formula & functional & remark & ΔE of reaction with adsorbates at infinite separation [eV] \\
\hline
step from cyclo[C(CH2CH3)CH(O)CHCHCHCH]* and O* (initial state) to cyclo[C(CH2CH2)CH(O)CHCHCHCH]* and OH* (final state) on the Ru(10-11) facet & RPBE//rev-vdW-DF2 & not checked against measurements & 0.64 \\